First-principles data

the reaction O3* → O2* + O* on Ir(111) precovered with 1.9 acac per nm², 1.61 nm² cell, acac: acetylacetonate by harmonic transition-state theory on optB88-vdW//rev-vdW-DF2 (remark: the same calculation in rev-vdW-DF2 missed its lab check on clean surfaces' barriers; an adsorbed state may be short-lived; it may split as it lands; no saddle was found on the path) => base-10 logarithm of the forward reaction rate constant in s⁻¹ at 200 °C 13.0, base-10 logarithm of the forward reaction rate constant in s⁻¹ at 300 °C 13.1, base-10 logarithm of the forward reaction rate constant in s⁻¹ at 400 °C 13.1
elementary step HCOOH* → CHOH* + O* on N(CH3)2-covered Mo(110) with 4.5 preadsorbed N(CH3)2 per nm², cell cross-section 1.12 nm^2 by harmonic transition-state theory on rev-vdW-DF2 (remark: this method missed its lab check on clean surfaces' barriers; the layer rearranges into a higher form than its reference, and a lower one may exist) => base-10 logarithm of the forward reaction rate constant in s⁻¹ at 200 °C 9.8, base-10 logarithm of the forward reaction rate constant in s⁻¹ at 300 °C 10.3, base-10 logarithm of the forward reaction rate constant in s⁻¹ at 400 °C 10.7, log10 of the reverse rate constant in s⁻¹ at 300 °C, per site at unit coverages -3.1
reaction of adsorbed cyclo[CH2CH2CHCHCH2CHCHCH] with adsorbed O to adsorbed cyclo[CH2CHCHCH2CHCHCHCH] and OH on Rh(100) by harmonic transition-state theory on rev-vdW-DF2 (remark: this method missed its lab check on barriers) => log10 of the forward rate coefficient in s⁻¹ per surface site at 200 °C, for unit coverages of the reactants 4.8, log10 of the forward rate coefficient in s⁻¹ per surface site at 300 °C, for unit coverages of the reactants 6.1, log10 of the forward rate coefficient in s⁻¹ per surface site at 400 °C, for unit coverages of the reactants 7.1, log10 of the reverse rate constant in s⁻¹ at 300 °C, per site at unit coverages 0.8
reaction Ru(PhEt)(chd)* → Ru(PhEt)* + chd* on Ru(10-15) precovered with 1.2 PhEt per nm², 1.69 nm² cell, PhEt: ethylbenzene, chd: 1,3-cyclohexadiene by harmonic transition-state theory on optB88-vdW//rev-vdW-DF2 (remark: the same calculation in rev-vdW-DF2 missed its lab check on clean surfaces' barriers; an adsorbate's ring lies on the surface, and has nearly left its metal; close to its periodic image, so may depend on the cell's size; may be too fast, as any rise to the separated fragments isn't counted) => base-10 logarithm of the forward reaction rate constant in s⁻¹ at 200 °C 7.3, base-10 logarithm of the forward reaction rate constant in s⁻¹ at 300 °C 8.3, base-10 logarithm of the forward reaction rate constant in s⁻¹ at 400 °C 8.9